DFT results

dimerized Si(100) (2×1) with a monolayer of H, one on each dimer atom, surface Si atom (bonded to H and 2 Si, and to C of the adsorbate; 0.1 Å above the adsorbate-free surface's top heavy atom) beside reacted CF3COOH (inserted into a surface Si-Si bond), surface coverage 0.85 nm⁻² by r²SCAN ΔSCF on r²SCAN+rVV10 geometries (remark: other products may be lower) → Si 2p3/2 binding energy (referenced to the vacuum level of the adsorbate-free surface, calibrated to one measured line) 104.49 eV, Si 2p3/2 chemical shift referenced to the substrate's own Si 2p3/2 line 0.64 eV, initial-state term of ΔEB(Si 2p3/2) relative to the substrate line 0.17 eV, ΔBE_final(Si 2p3/2) vs. substrate peak 0.47 eV